First-principles data

Compound & Symmetry & Case & Theory & Remark & Ionization potential (IP) [eV] \\
\hline
Ti5O9(SO3) & P-1 & (100)-oriented surface & DFT-r2SCAN & - & 7.32 \\
SrGe(BO3)2 & R-3 & (10-14)-oriented surface & DFT-r2SCAN & - & 6.59 \\
CsHgAlTe3 & C2/c & (001)-oriented surface & DFT-r2SCAN & - & 4.43 \\
BeGaBO4 & I212121 & (101)-oriented surface & DFT-r2SCAN & - & 6.39 \\
KZnAs & P63/mmc & (11-24)-oriented surface & DFT-r2SCAN & - & 3.78 \\
Li5ErO4 & P2/c & (100)-oriented surface & DFT-r2SCAN & 4f levels left out & 4.10 \\
orthorhombic Y2W3O12 & - & (100)-oriented surface & DFT-r2SCAN & - & 8.17 \\
Cs2TiSnMo2O8(AsO4)2 & P-1 & (001)-oriented surface & DFT-r2SCAN & - & 5.44 \\
Ir4Ge3Sb6Te3 & R-3 & (10-11)-oriented surface & DFT-r2SCAN & - & 4.71 \\
Zn2ScAlO5 & P63/mmc & (10-10)-oriented surface & DFT-r2SCAN & - & 6.03 \\
Zn2Ge5N8 & Cmc21 & (010)-oriented surface & DFT-r2SCAN & - & 5.54 \\
NaAuO2 & C2/m & (10-1)-oriented surface & DFT-r2SCAN & - & 5.62 \\
Cu4B9Se9 & P-1 & (111)-oriented surface & DFT-r2SCAN & - & 5.55 \\
Cs2MgGeTe4 & Fddd & (001)-oriented surface & r2SCAN+rVV10 & - & 4.56 \\
CaNi5O10 & C2/m & (001)-oriented surface & DFT-r2SCAN & - & 3.59 \\
Zn2P2S & I-4m2 & (112)-oriented surface & DFT-r2SCAN & - & 5.29 \\